Computed values

Crystal  Symmetry  Case  Method  Remark  Result
MnPd6In  P4/mmm  -  WC  doubtful: it includes the strain energy of another functional's geometry  formation energy -0.3 eV per atom
CoTa2Ge2  C2/m  -  DFT (LDA)  -  density of states within about 0.2 eV of the Fermi level 0.598 states/eV per atom
Ca3Ni8In  R3m  at 15 GPa  SG4  -  density of states within about 0.4 eV of the Fermi level 0.745 states/eV per atom
TiRhCu2  I4/mmm  -  MACE-MPA-0 (machine-learned potential)  -  formation energy -0.4 eV per atom
CI3F3Ge  C2/m  -  r2SCAN+D3(BJ)  -  mean electron effective mass 1.11 electron masses
PbCdSe2  P63mc  ε_[11-20] = -3%, uniaxial  PET-OMAD-S (machine-learned potential)  -  energy relative to the unstrained cell 2.523 meV/atom; uniaxial stress, positive in tension -0.930 GPa
LaNi2TaO6  R3  -  AM05+SOC  -  largest spin moment on one atom 1.305 μB; largest orbital moment on one atom, in size 0.144 μB
Y2FeC  Immm  ε_biax = +1% in the (001) plane  PBEsol+DMFT  -  largest lasting moment of a d shell in the paramagnet 0.742 μB; largest instantaneous moment of a d shell 1.906 μB; mass enhancement of the quasiparticles 1.714
Co5Ga6  Immm  ε_[100] = +2%, uniaxial  DFT (PBEsol)  -  volume 12 Å³ per atom
Cd3MgS2Te2  Pmm2  -  PET-MAD-S 1.6 (machine-learned potential)  -  volume 29 Å³ per atom
Ni3Mn3Ga2  Pmmm  -  MACE-MPA-0 (machine-learned potential)  not the ground state; doubtful: it relaxed to a cell whose proportions differ from the given one's by over 8%  shear modulus (Hill average) 62.99 GPa; Young's modulus (Hill average) 162.4 GPa; Poisson's ratio (Hill average) 0.289; longitudinal speed of sound in a polycrystal 5.191 km/s; transverse speed of sound in a polycrystal 2.827 km/s; elastic Debye temperature 402.9 K
RuGaCl6  R-3  ε_biax = -3% in the (0001) plane  CHGNet 0.3.0 (machine-learned potential)  -  energy relative to the unstrained cell 3.734 meV/atom; mean in-plane stress, positive in tension -1.016 GPa
Re2MoSe4Te2  P3m1  -  r2SCAN+rVV10  -  formation energy -0.2 eV per atom
W4Ge3Si5  Cm  ε_biax = +2.4% in the (010) plane  DFT (LDA)  -  calculated band gap 0.0 eV
CaO6Br2  C2/c  -  DFT (PBEsol)  -  shear modulus (Hill average) 15.03 GPa; Young's modulus (Hill average) 39.01 GPa; Poisson's ratio (Hill average) 0.298; longitudinal speed of sound in a polycrystal 3.771 km/s; transverse speed of sound in a polycrystal 2.024 km/s
Mo3CrAl2C2  P3m1  +4.5% shear, axes [1-100] and [11-20]  SevenNet-0 (machine-learned potential)  -  energy relative to the unstrained cell 4.872 meV/atom; shear stress 2.695 GPa
Fe4PtNi  Cmmm  ε_biax = -0.8% in the (001) plane  PBEsol+DMFT  -  largest lasting moment of a d shell in the paramagnet 1.888 μB; largest instantaneous moment of a d shell 2.442 μB; mass enhancement of the quasiparticles 4.093
orthorhombic Ag3Sn  -  +2% (100) biaxial strain, out-of-plane dimension fixed  HISS  -  density of states within about 0.2 eV of the Fermi level 0.229 states/eV per atom
Fr3CuAg2Bi2  C2/m  -  DFT (PBEsol)  -  mean electron effective mass 0.17 electron masses
Ag2BrI  P4/mmm  -  PBEsol+D3  -  volume 24 Å³ per atom
Sn2Ge2SSe3  I4/mmm  under 2 GPa  hybrid DFT (HSE06)  -  calculated band gap 0.0 eV
ZrFeCo4  F-43m  ε_biax = -1.2% in the (001) plane  DFT (r2SCAN)  -  volume 13 Å³ per atom
MgInAlTe4  I-4  -  DFT (r2SCAN)  -  hole mass (harmonic mean over directions) 0.356 m_e; shear modulus (Hill average) 15.59 GPa; Young's modulus (Hill average) 39.31 GPa; elastic constant C11 39.74 GPa; elastic constant C12 20.74 GPa
CsRb2TcO4  I-4  -  PBEsol+U  -  volume 22 Å³ per atom